Calculated properties

Compound  Case  Theory  Unit-cell parameter a [Å]  Unit-cell edge length b [Å]  Average nearest-neighbor distance [Å]  Separation of the outermost nuclei along the surface normal [Å]
GeSiW  thin (001)-oriented layer, approximately 12 Å in thickness, {101}-oriented with respect to the parent tetragonal axes  DFT-PBEsol  3.256  8.636  2.592  10.97